crystal; space group; system; theory; volume [A^3/atom]
trigonal CdLi2STe; P3m1, No. 156; +4.5% biaxial strain in the (0001) plane; HSE06; 24